At the optB88-vdW level, Sb substituting for Sn (next to 3 S and 3 Se) in Sn3PtS4Se4 in Pm (1 in 6) (remark: doubtful: it includes the strain energy of another functional's geometry) shows a substitutional energy of 1.03 eV.
According to PBEsol, P substituting for S (site 4 of 5) in Hg2Zn6S5Se3 in P3m1 (1 in 15) has a substitutional energy of 2.05 eV.